DFT results

Calculations on Ca2Au3Ge2 (#12) with r2SCAN yield an Au–Ge nearest-neighbor distance of 2.69 Å and a Ca–Ge nearest-neighbor distance of 3.05 Å.
With r2SCAN, we obtain for Ce4ThO10 (#87) a Ce–O nearest-neighbor distance of 2.36 Å and a Th–O nearest-neighbor distance of 2.40 Å.
Calculations on HfNb3C2As2 (#156) with r2SCAN yield a Nb–C nearest-neighbor distance of 2.24 Å, a Hf–C nearest-neighbor distance of 2.28 Å and a Nb–As nearest-neighbor distance of 2.65 Å.
Calculations on Zr6Fe2Zn (Immm) with r2SCAN yield a Fe–Fe nearest-neighbor distance of 2.34 Å, a Zr–Fe nearest-neighbor distance of 2.53 Å and a Zr–Zn nearest-neighbor distance of 2.84 Å.
Calculations on NaMgF3 (#63) with r2SCAN yield a Mg–F nearest-neighbor distance of 1.97 Å and a Na–F nearest-neighbor distance of 2.27 Å.
Calculations on Hf2RuZn (#123) with r2SCAN yield a Hf–Ru nearest-neighbor distance of 2.80 Å and a Hf–Zn nearest-neighbor distance of 2.85 Å.
Calculations on Y2TaRu5B2 (#127) with r2SCAN yield a Ru–B nearest-neighbor distance of 2.25 Å, a Ta–Ru nearest-neighbor distance of 2.70 Å and an Y–B nearest-neighbor distance of 2.79 Å.
Calculations on La2Rh4AlGe3 (#115) with r2SCAN yield a Rh–Ge nearest-neighbor distance of 2.49 Å, a Rh–Al nearest-neighbor distance of 2.52 Å and a La–Rh nearest-neighbor distance of 3.24 Å.
With r2SCAN, we obtain for Pd5P (C2/m) a Pd–P nearest-neighbor distance of 2.27 Å.
With r²SCAN+U, we obtain for Tl2Pu3TeO12 (#2) a Pu–O nearest-neighbor distance of 1.84 Å, a Te–O nearest-neighbor distance of 1.91 Å and a Tl–O nearest-neighbor distance of 2.66 Å.
Calculations on C10H10BaO8S2 (#15) with r²SCAN+rVV10 yield a H–O nearest-neighbor distance of 0.97 Å, a H–C nearest-neighbor distance of 1.08 Å, a C–C nearest-neighbor distance of 1.37 Å, an O–S nearest-neighbor distance of 1.45 Å and a Ba–O nearest-neighbor distance of 2.74 Å.
Calculations on V2WCr6 (#148) with r2SCAN yield a V–Cr nearest-neighbor distance of 2.56 Å and a V–W nearest-neighbor distance of 2.57 Å.
With r2SCAN, we obtain for Tl2Ra3O6 (I4/mmm) a Tl–O nearest-neighbor distance of 2.17 Å and a Ra–O nearest-neighbor distance of 2.64 Å.
Calculations on NaCuPO4 (#14) with r²SCAN+U yield a P–O nearest-neighbor distance of 1.53 Å, a Cu–O nearest-neighbor distance of 1.92 Å and a Na–O nearest-neighbor distance of 2.32 Å.
Calculations on NiMn3Sn2(PO4)6 (#1) with r²SCAN+U yield a P–O nearest-neighbor distance of 1.48 Å, a Mn–O nearest-neighbor distance of 1.87 Å, a Ni–O nearest-neighbor distance of 1.95 Å and a Sn–O nearest-neighbor distance of 2.05 Å.
Calculations on Sc2V3Si4 (#14) with r2SCAN yield a Si–Si nearest-neighbor distance of 2.39 Å, a V–Si nearest-neighbor distance of 2.41 Å and a Sc–Si nearest-neighbor distance of 2.67 Å.